Relaxed structures from a DFT study of the Zn vacancy at the threading screw (c-type) dislocation in ZnO (P63mc)

They can include metastable forms and reference structures, such as a clean host or a free molecule. Learned potentials proposed many of the starting structures, and made any amorphous part.

The defect in the dipole's cell (O336Zn335, charge -1, net moment 1 μB), relaxed in r2SCAN:
671
Lattice="17.7143 -19.567 2.6031 20.9673 19.567 -2.603 0 0 10.4225" pbc="T T T"
O 27.644 12.119 -1.488
O 18.017 12.148 -1.384
O 16.393 14.953 -1.371
O 21.215 12.143 -1.253
O 24.437 12.129 -1.29
Zn 14.756 10.258 -1.057
O 19.584 14.98 -1.129
O 22.82 14.956 -1.086
Zn 27.698 10.231 -0.919
Zn 16.349 13.063 -0.854
Zn 26.105 7.415 -0.795
Zn 16.396 7.495 -0.85
Zn 17.99 10.279 -0.786
O 21.2 17.771 -0.821
Zn 22.858 7.449 -0.652
Zn 19.608 7.464 -0.669
Zn 24.468 10.24 -0.718
Zn 21.222 10.259 -0.672
Zn 26.082 13.038 -0.699
Zn 24.506 4.637 -0.565
Zn 17.995 4.666 -0.58
Zn 22.834 13.047 -0.586
Zn 19.585 13.072 -0.631
Zn 21.236 4.673 -0.492
Zn 17.92 15.867 -0.514
Zn 21.194 15.843 -0.389
Zn 19.629 1.892 -0.244
O 5.118 4.646 -0.102
O 32.285 1.899 -0.021
Zn 27.65 -0.855 0.13
Zn 1.851 0.896 0.111
Zn 5.099 0.886 0.108
O 8.298 4.765 0.095
Zn 14.601 -0.887 0.189
Zn 8.304 0.843 0.202
Zn 37.268 0.891 0.158
O 9.764 2.119 0.184
O 34.037 4.664 0.213
Zn 33.919 0.885 0.254
O 9.991 7.447 0.422
Zn 16.358 -3.661 0.517
Zn 6.719 3.662 0.51
O 11.454 -4.642 0.623
O 11.646 4.639 0.612
O 11.603 10.24 0.565
O 31 -4.662 0.674
O 30.8 4.639 0.662
Zn 11.539 1.541 0.764
O 13.218 7.46 0.792
Zn 27.614 -6.64 0.939
Zn 29.198 -3.871 0.919
Zn 13.134 -3.588 0.862
Zn 32.48 3.595 0.904
Zn 9.826 3.919 0.934
Zn 8.278 6.576 0.861
O 29.239 7.44 0.896
O 14.815 10.275 0.924
O 8.274 -4.616 1.097
O 13.445 1.992 1.091
O 27.66 4.576 1.121
O 14.838 4.696 1.144
O 16.431 7.477 1.13
O 27.63 10.239 1.06
O 16.401 13.131 1.131
Zn 11.564 -6.499 1.244
O 9.951 -1.715 1.209
O 29.395 1.619 1.193
Zn 11.541 6.524 1.224
O 26.046 7.422 1.183
O 18.019 10.301 1.195
Zn 30.859 -6.514 1.317
Zn 30.913 6.473 1.324
O 22.834 7.445 1.33
O 19.616 7.454 1.311
O 21.222 10.276 1.308
O 24.434 10.265 1.262
O 19.611 13.111 1.35
O 26.033 13.086 1.283
Zn 9.947 -9.33 1.376
O 5.086 -4.617 1.414
O 32.697 -1.856 1.384
O 18 4.619 1.401
O 24.458 4.61 1.42
Zn 13.145 9.337 1.391
O 22.822 13.086 1.393
Zn 9.969 -3.694 1.514
Zn 29.348 3.599 1.51
O 21.223 4.628 1.491
Zn 29.3 9.297 1.527
O 17.981 15.933 1.469
Zn 8.344 -6.518 1.616
O 6.699 -1.815 1.591
O 26.096 1.792 1.569
Zn 14.744 12.145 1.556
O 21.205 15.897 1.591
O 35.677 -1.751 1.734
O 16.362 1.773 1.666
O 19.602 1.813 1.739
O 22.852 1.815 1.731
Zn 13.152 3.828 1.662
Zn 27.708 6.463 1.679
Zn 14.761 6.59 1.661
Zn 16.37 9.358 1.713
Zn 32.399 -3.737 1.751
O 3.478 -1.81 1.754
Zn 26.067 9.289 1.794
Zn 27.66 12.072 1.75
Zn 17.98 6.528 1.906
Zn 24.465 6.511 1.934
Zn 19.59 9.338 1.897
Zn 22.833 9.324 1.926
Zn 24.445 12.114 1.939
Zn 17.956 12.162 1.852
Zn 16.294 14.972 1.862
Zn 6.747 -3.748 2.012
Zn 16.345 3.727 1.998
Zn 26.119 3.717 2.012
Zn 21.219 6.533 2.003
Zn 21.197 12.132 1.976
O 17.934 -0.989 2.08
O 21.215 -0.974 2.057
O 24.496 -0.974 2.087
Zn 30.572 0.46 2.108
O 1.861 0.98 2.094
O 5.125 0.979 2.097
O 37.271 1 2.142
Zn 19.554 14.939 2.094
Zn 22.813 14.91 2.142
Zn 3.487 -3.737 2.183
O 14.568 -1.049 2.224
O 27.826 -1.042 2.155
Zn 27.688 0.894 2.206
O 8.351 1.008 2.204
Zn 19.598 3.74 2.172
Zn 22.852 3.737 2.17
Zn 8.251 -0.929 2.286
Zn 11.055 -0.644 2.269
Zn 14.645 0.958 2.289
O 33.932 1.086 2.279
O 19.579 -14.916 2.445
O 19.593 -3.749 2.352
O 22.856 -3.747 2.353
Zn 34.03 -0.897 2.444
Zn 17.978 0.951 2.45
Zn 24.497 0.965 2.432
Zn 21.178 17.693 2.412
O 16.314 -14.917 2.533
O 21.215 -6.521 2.54
O 16.332 -3.752 2.497
O 26.129 -3.747 2.455
Zn 1.86 -0.951 2.503
Zn 5.106 -0.962 2.452
Zn 37.291 -0.942 2.516
Zn 21.234 0.956 2.467
O 6.749 3.751 2.501
O 17.962 -12.128 2.631
O 21.208 -12.117 2.602
O 19.59 -9.32 2.634
O 17.973 -6.524 2.603
O 24.472 -6.525 2.627
O 24.422 -12.088 2.724
O 22.824 -9.302 2.663
O 11.543 1.117 2.708
O 14.72 -12.109 2.814
O 16.355 -9.333 2.753
O 14.728 -6.57 2.815
Zn 16.305 -1.805 2.849
Zn 19.588 -1.825 2.783
Zn 22.858 -1.821 2.783
Zn 26.136 -1.814 2.85
O 31.126 -1.189 2.816
Zn 3.489 1.825 2.816
O 8.35 6.563 2.838
O 26.073 -9.347 2.856
O 27.691 -6.591 2.911
O 29.336 -3.879 2.883
O 13.082 -3.797 2.851
Zn 6.712 1.822 2.924
Zn 35.651 1.831 2.927
O 9.95 3.846 2.887
O 32.431 3.809 2.893
Zn 17.96 -15.885 3.019
Zn 21.196 -15.892 3.001
O 13.101 -9.318 3.014
Zn 21.232 -4.611 3.04
O 9.995 9.315 3.017
O 11.467 -12.117 3.114
Zn 17.993 -4.615 3.112
Zn 24.482 -4.6 3.09
Zn 29.321 -1.943 3.143
Zn 5.097 4.632 3.118
Zn 14.725 -15.909 3.179
Zn 19.593 -13.082 3.184
Zn 22.805 -13.086 3.234
Zn 19.611 -7.434 3.218
Zn 22.83 -7.411 3.235
O 11.489 -6.508 3.225
Zn 9.817 1.917 3.23
O 11.604 6.494 3.207
Zn 16.365 -13.088 3.285
Zn 17.998 -10.271 3.298
Zn 21.21 -10.254 3.259
Zn 16.402 -7.454 3.346
O 30.936 -6.513 3.3
Zn 14.785 -4.67 3.316
O 30.846 6.508 3.307
Zn 24.399 -10.233 3.383
O 9.879 -9.314 3.355
Zn 26.013 -7.458 3.43
Zn 27.615 -4.671 3.371
Zn 13.198 -1.934 3.413
Zn 32.527 1.93 3.427
Zn 8.253 4.681 3.4
Zn 34.123 4.67 3.384
O 13.212 9.295 3.37
Zn 13.144 -13.072 3.527
Zn 14.772 -10.255 3.483
O 9.762 -3.842 3.485
O 29.139 3.798 3.486
O 29.243 9.311 3.509
O 14.82 12.12 3.533
Zn 27.643 -10.242 3.641
Zn 13.169 -7.451 3.644
O 8.245 -6.552 3.597
O 13.146 3.588 3.631
O 14.793 6.464 3.635
Zn 9.928 7.452 3.641
Zn 29.257 -7.441 3.748
O 32.498 -3.591 3.727
O 27.615 6.524 3.663
O 16.411 9.299 3.69
O 27.624 12.107 3.73
Zn 11.55 -10.272 3.786
Zn 11.545 -4.623 3.819
O 26.021 9.314 3.774
Zn 11.542 10.271 3.8
O 17.997 12.148 3.832
O 16.382 14.991 3.844
Zn 30.838 -4.648 3.921
O 30.706 1.268 3.893
Zn 11.477 4.642 3.865
Zn 30.89 4.611 3.864
O 18.003 6.477 3.885
O 24.423 6.483 3.916
O 19.607 9.315 3.877
O 22.821 9.314 3.907
O 24.429 12.142 3.92
Zn 9.948 -7.462 4.01
O 6.67 -3.654 4.003
O 11.342 -1.388 3.976
O 16.377 3.653 3.976
O 26.031 3.65 4.002
O 21.212 6.498 3.982
Zn 13.125 7.448 4.039
O 21.21 12.14 3.957
O 19.594 3.686 4.15
O 22.811 3.687 4.149
Zn 29.303 7.435 4.112
O 19.59 14.966 4.078
O 22.821 14.959 4.125
O 3.455 -3.678 4.164
O 27.504 0.773 4.194
Zn 14.747 10.262 4.154
O 8.171 -0.8 4.267
O 14.623 0.842 4.289
Zn 12.79 1.73 4.346
Zn 28.937 2.059 4.28
Zn 14.694 4.618 4.336
Zn 27.684 10.222 4.302
Zn 8.267 -4.769 4.377
Zn 9.551 -2.148 4.358
O 5.048 -0.884 4.433
O 34.003 -0.814 4.414
O 17.942 0.895 4.427
O 21.188 0.901 4.445
O 24.399 0.889 4.409
Zn 27.652 4.714 4.405
Zn 16.352 7.448 4.357
Zn 26.059 7.457 4.421
Zn 17.967 10.27 4.423
Zn 16.333 13.088 4.353
O 21.198 17.763 4.395
Zn 32.173 -1.735 4.472
O 1.837 -0.893 4.484
O 37.277 -0.885 4.496
Zn 19.584 7.458 4.54
Zn 21.207 10.256 4.54
Zn 24.448 10.257 4.495
Zn 26.074 13.049 4.514
Zn 5.09 -4.66 4.638
Zn 24.456 4.647 4.643
Zn 17.945 4.65 4.633
Zn 22.834 7.453 4.562
Zn 19.577 13.059 4.581
Zn 22.825 13.051 4.628
Zn 21.205 4.667 4.719
Zn 17.937 15.838 4.714
O 16.355 -1.872 4.838
O 19.601 -1.869 4.765
O 22.858 -1.875 4.763
O 26.148 -1.879 4.839
O 3.518 1.872 4.798
Zn 16.253 1.861 4.795
Zn 21.195 15.837 4.827
Zn 6.665 -1.878 4.912
Zn 35.596 -1.853 4.922
O 6.811 1.858 4.909
Zn 26.038 1.859 4.886
O 35.706 1.896 4.911
O 17.961 -15.806 4.999
O 21.212 -15.819 4.982
O 21.238 -4.641 5.022
Zn 3.454 -1.884 4.992
Zn 19.564 1.883 4.957
Zn 22.812 1.884 4.964
O 17.978 -4.641 5.092
O 24.513 -4.64 5.083
O 29.492 -1.888 5.102
O 5.151 4.641 5.101
O 14.712 -15.795 5.158
O 19.601 -13.032 5.164
O 22.836 -13.031 5.215
O 21.227 -10.23 5.239
O 19.609 -7.435 5.198
O 22.859 -7.423 5.217
O 10.134 1.88 5.161
O 16.352 -13.025 5.265
O 17.993 -10.248 5.276
O 16.389 -7.475 5.324
O 14.795 -4.764 5.297
O 27.76 -4.662 5.346
Zn 17.991 -0.885 5.298
Zn 21.237 -0.895 5.279
Zn 24.502 -0.899 5.272
Zn 27.828 -0.905 5.321
Zn 1.885 0.899 5.322
Zn 5.143 0.888 5.325
Zn 17.95 -17.73 5.435
O 24.457 -10.225 5.36
O 26.098 -7.452 5.405
O 13.326 -2.117 5.389
Zn 14.788 -0.843 5.405
Zn 8.485 0.883 5.407
Zn 37.33 0.897 5.361
O 32.671 2.122 5.394
O 8.406 4.649 5.37
O 34.134 4.779 5.365
O 13.114 -12.99 5.503
O 14.737 -10.222 5.462
Zn 34.139 0.854 5.51
O 13.103 -7.449 5.628
Zn 19.622 -3.671 5.584
Zn 22.871 -3.677 5.581
O 10.007 7.443 5.621
Zn 19.592 -14.936 5.676
O 29.35 -7.456 5.726
Zn 16.378 -3.661 5.708
Zn 26.11 -3.652 5.73
Zn 6.742 3.661 5.74
Zn 16.364 -14.934 5.77
Zn 21.209 -12.109 5.833
O 11.495 -10.25 5.769
Zn 18.008 -6.473 5.829
Zn 21.23 -6.467 5.773
O 11.446 -4.638 5.818
O 11.635 4.643 5.838
O 11.603 10.252 5.778
Zn 17.997 -12.128 5.863
Zn 19.611 -9.29 5.865
Zn 22.822 -9.27 5.901
Zn 24.46 -6.453 5.865
O 31.013 -4.649 5.888
Zn 30.891 1.501 5.901
O 30.787 4.637 5.863
Zn 14.782 -12.109 6.034
Zn 24.401 -12.092 5.969
Zn 16.408 -9.326 5.986
O 9.876 -7.456 5.994
Zn 29.311 -3.59 6.036
Zn 11.551 -1.539 5.97
O 13.205 7.45 6.016
Zn 26.046 -9.295 6.086
Zn 14.817 -6.572 6.064
Zn 27.673 -6.469 6.111
Zn 13.269 -3.916 6.138
Zn 9.959 3.587 6.078
Zn 8.334 6.497 6.055
O 29.232 7.472 6.095
O 14.811 10.279 6.133
Zn 13.164 -9.324 6.243
O 28.976 1.958 6.237
Zn 32.602 3.9 6.184
O 9.643 -1.992 6.301
O 14.813 4.621 6.309
O 16.411 7.459 6.334
O 27.643 10.286 6.281
O 16.404 13.135 6.335
Zn 11.554 -12.133 6.355
Zn 11.553 -6.521 6.427
O 8.252 -4.692 6.354
O 13.137 1.717 6.418
O 27.621 4.682 6.381
O 26.027 7.471 6.401
O 18.011 10.297 6.402
O 32.438 -1.682 6.505
Zn 11.529 6.502 6.459
Zn 30.898 6.5 6.515
O 19.612 7.46 6.52
O 22.83 7.455 6.542
O 21.22 10.282 6.52
O 24.431 10.287 6.475
O 26.046 13.106 6.494
Zn 9.95 -9.334 6.584
Zn 30.852 -6.473 6.559
O 5.084 -4.605 6.62
O 17.995 4.631 6.617
O 24.444 4.625 6.623
Zn 13.144 9.334 6.597
O 19.611 13.112 6.561
O 22.826 13.096 6.607
Zn 13.122 3.696 6.727
O 21.22 4.637 6.7
Zn 29.307 9.326 6.741
O 17.991 15.94 6.693
O 16.384 1.82 6.793
Zn 14.746 6.522 6.833
Zn 14.744 12.151 6.756
O 21.213 15.899 6.806
Zn 8.332 -6.586 6.865
Zn 9.941 -3.827 6.871
Zn 32.401 -3.645 6.886
O 6.726 -1.77 6.886
O 35.669 -1.791 6.914
O 19.599 1.823 6.941
O 22.832 1.824 6.945
O 26.067 1.783 6.86
Zn 29.292 3.755 6.896
Zn 27.69 6.559 6.931
Zn 16.361 9.343 6.914
O 3.481 -1.804 6.975
Zn 26.071 9.338 7.014
Zn 17.973 6.54 7.115
Zn 24.462 6.523 7.148
Zn 19.587 9.344 7.107
Zn 22.834 9.334 7.138
Zn 17.954 12.159 7.058
Zn 16.296 14.975 7.067
Zn 6.745 -3.725 7.214
Zn 26.1 3.722 7.218
Zn 16.341 3.752 7.218
Zn 21.216 6.541 7.213
Zn 21.201 12.138 7.188
Zn 24.457 12.137 7.151
O 17.963 -0.977 7.288
O 21.224 -0.971 7.263
O 24.48 -0.984 7.257
O 27.791 -1.039 7.334
O 1.886 0.978 7.305
O 5.158 0.989 7.309
O 37.316 0.986 7.347
Zn 19.561 14.939 7.312
O 17.976 -17.683 7.416
Zn 3.488 -3.734 7.402
O 14.739 -1.008 7.407
O 8.521 1.044 7.444
Zn 19.596 3.748 7.375
Zn 22.847 3.744 7.384
Zn 22.828 14.922 7.354
Zn 8.448 -0.962 7.507
Zn 31.28 -0.625 7.522
Zn 12.035 0.645 7.478
Zn 14.838 0.93 7.493
Zn 27.784 0.944 7.466
O 34.106 0.978 7.495
O 22.872 -3.756 7.564
O 19.611 -3.746 7.566
Zn 24.465 0.946 7.644
Zn 17.981 0.964 7.646
Zn 21.19 17.7 7.618
O 19.604 -14.912 7.656
O 16.35 -3.75 7.7
O 26.137 -3.756 7.71
Zn 1.857 -0.952 7.718
Zn 5.114 -0.95 7.679
Zn 34.068 -0.984 7.663
Zn 37.279 -0.954 7.717
Zn 21.221 0.957 7.678
O 6.763 3.747 7.72
O 16.351 -14.899 7.751
O 17.982 -12.12 7.843
O 21.228 -12.122 7.813
O 19.604 -9.321 7.845
O 17.985 -6.525 7.811
O 21.228 -6.528 7.752
O 24.475 -6.527 7.844
O 30.941 1.221 7.841
O 24.465 -12.129 7.944
O 22.842 -9.317 7.879
O 11.546 -1.118 7.913
O 14.756 -12.066 8.013
O 16.372 -9.318 7.964
O 14.748 -6.558 8.043
O 29.376 -3.846 7.99
Zn 19.607 -1.821 7.999
Zn 22.861 -1.828 7.99
Zn 3.515 1.828 8.024
O 8.361 6.56 8.032
O 26.083 -9.348 8.06
O 27.704 -6.574 8.076
O 13.144 -3.845 8.091
Zn 16.383 -1.819 8.122
Zn 26.109 -1.799 8.062
Zn 6.79 1.802 8.074
O 10.011 3.791 8.068
O 32.514 3.868 8.136
Zn 17.985 -15.881 8.233
Zn 21.221 -15.888 8.211
O 13.105 -9.306 8.224
Zn 35.73 1.826 8.181
O 9.988 9.296 8.228
O 11.477 -12.102 8.339
Zn 18.012 -4.619 8.314
Zn 21.246 -4.617 8.255
Zn 24.488 -4.609 8.342
Zn 5.112 4.618 8.34
Zn 14.752 -15.887 8.374
Zn 19.609 -13.08 8.397
Zn 22.825 -13.092 8.448
Zn 19.621 -7.435 8.43
O 11.489 -6.488 8.411
Zn 13.275 -1.915 8.434
O 11.605 6.499 8.441
Zn 16.381 -13.072 8.494
Zn 18.009 -10.266 8.513
Zn 21.221 -10.258 8.472
Zn 22.84 -7.425 8.453
O 30.93 -6.483 8.539
Zn 29.127 -1.971 8.548
Zn 32.643 1.931 8.467
Zn 8.312 4.666 8.536
O 30.846 6.484 8.497
Zn 24.426 -10.259 8.584
O 9.883 -9.284 8.566
Zn 16.422 -7.45 8.573
Zn 26.043 -7.449 8.622
Zn 14.846 -4.673 8.602
Zn 27.692 -4.651 8.602
Zn 9.894 1.93 8.63
O 13.225 9.295 8.576
Zn 14.786 -10.224 8.699
O 13.327 3.836 8.698
Zn 34.198 4.689 8.665
O 29.249 9.292 8.721
O 14.836 12.11 8.734
Zn 13.192 -12.992 8.753
Zn 27.649 -10.251 8.848
Zn 13.169 -7.437 8.845
O 8.297 -6.456 8.841
O 9.944 -3.585 8.841
O 14.85 6.546 8.813
O 32.533 -3.567 8.876
O 29.31 3.53 8.862
O 27.664 6.44 8.907
Zn 9.924 7.436 8.861
O 16.434 9.329 8.893
Zn 11.55 -10.248 9.002
Zn 29.246 -7.422 8.961
Zn 11.547 4.618 9.036
O 26.044 9.288 8.992
Zn 11.545 10.23 9.008
Zn 11.616 -4.635 9.071
Zn 30.849 -4.583 9.101
Zn 30.952 4.6 9.108
O 18.025 6.489 9.097
O 24.445 6.476 9.127
O 19.622 9.317 9.087
O 22.832 9.311 9.118
Zn 9.966 -7.437 9.243
O 6.706 -3.647 9.193
O 30.699 -1.055 9.241
O 11.744 1.376 9.191
O 16.418 3.654 9.209
O 26.068 3.65 9.196
O 21.23 6.501 9.192
Zn 13.146 7.448 9.231
Zn 29.323 7.417 9.341
O 3.478 -3.675 9.381
O 19.629 3.689 9.356
O 22.843 3.699 9.363
Zn 8.394 -4.609 9.546
O 8.463 -0.844 9.508
O 14.915 0.796 9.474
O 27.812 0.836 9.47
Zn 29.732 1.569 9.533
Zn 6.733 -7.431 9.56
Zn 10.306 -1.727 9.56
O 34.013 -0.854 9.632
O 18.035 0.886 9.627
O 24.475 0.919 9.622
Zn 13.535 2.143 9.57
Zn 27.779 4.563 9.568
Zn 14.823 4.764 9.59
O 1.862 -0.898 9.699
O 5.131 -0.894 9.657
O 37.283 -0.884 9.697
O 21.241 0.906 9.658
Zn 5.134 -4.636 9.852
Zn 32.274 -1.836 9.932
Zn 6.83 -1.856 10.015
O 19.558 -1.869 9.98
O 22.796 -1.87 9.971
O 25.965 -1.826 10.027
Zn 26.194 1.841 9.989
O 3.481 1.87 10.006
O 16.272 -1.86 10.107
O 6.731 1.871 10.064
Zn 16.422 1.878 10.114
O 17.976 -15.81 10.214
O 21.222 -15.817 10.191
O 21.225 -4.638 10.235
Zn 3.504 -1.873 10.192
Zn 35.616 -1.846 10.174
Zn 22.87 1.896 10.168
O 35.602 1.86 10.165
O 17.949 -4.635 10.297
O 24.509 -4.632 10.318
O 28.609 -2.437 10.315
O 14.732 -15.808 10.364
O 19.598 -13.027 10.377
O 22.829 -13.047 10.426
O 19.592 -7.428 10.41
O 22.847 -7.424 10.432
O 12.947 -1.883 10.365
O 16.354 -13.02 10.476
O 17.976 -10.231 10.492
O 21.216 -10.23 10.452
O 16.348 -7.43 10.549
Zn 17.941 -0.887 10.518
Zn 21.189 -0.889 10.495
Zn 24.389 -0.853 10.518
O 24.43 -10.258 10.56
O 26.039 -7.536 10.597
O 27.65 -4.905 10.557
O 14.687 -4.647 10.573
Zn 17.98 -17.735 10.652
O 13.135 -12.987 10.73
O 14.733 -10.211 10.677
O 13.087 -7.442 10.826
Zn 19.605 -3.674 10.793
Zn 22.868 -3.672 10.79
Zn 19.604 -14.931 10.886
O 29.348 -7.5 10.942
Zn 26.189 -3.616 10.863
Zn 16.382 -14.929 10.972
Zn 21.211 -12.11 11.044
O 11.492 -10.251 10.98
Zn 17.995 -6.464 11.047
Zn 21.222 -6.465 10.983
Zn 17.997 -12.115 11.074
Zn 19.605 -9.285 11.077
Zn 22.818 -9.273 11.105
Zn 24.463 -6.452 11.063
Zn 24.403 -12.122 11.168
Zn 16.394 -9.291 11.199
O 9.885 -7.448 11.22
Zn 14.798 -12.09 11.26
Zn 26.016 -9.357 11.298
Zn 14.761 -6.492 11.261
Zn 13.158 -9.309 11.456
Zn 11.549 -12.138 11.554
O 17.929 -17.695 12.635
